Simulation summary

| Formula | Space group | Case | Functional | Result |
|---|---|---|---|---|
| Tm2Au5 | #12 | - | DFT (PBE) | shear modulus 31.5 GPa; Young modulus 86 GPa |
| CsNp2O7 | #99 | - | r2SCAN meta-GGA | atomic volume 18.5 Å^3/atom |
| ordered Li4Sn0.5Si0.5 | #83 | - | r2SCAN meta-GGA | shear modulus 17 GPa; Young modulus 42 GPa |
| NaCr2F6 | #1 | element: Cr | r2SCAN+U+V | average U value from linear response theory with r²SCAN 5.91 eV; mean extended Hubbard parameter V for metal–ligand pairs (r2SCAN, linear response) 1.37 eV |